{"formula": "CoAg₂Sn₄", "sg": "C2/m, No. 12", "case": "on the lattice of PdAg2Sn4", "xc": "r²SCAN", "compression modulus [GPa]": 49}
{"formula": "PdCo₆", "sg": "C2/m, No. 12", "xc": "PET-OMat-S (machine-learned potential)", "compression modulus [GPa]": 180}
{"formula": "Al₅As₃Se₃", "sg": "Pmm2, No. 25", "xc": "SevenNet-0 (machine-learned potential)", "compression modulus [GPa]": 46}
{"formula": "CaAuIn₃", "sg": "I4mm, No. 107", "xc": "HSE06", "compression modulus [GPa]": 55}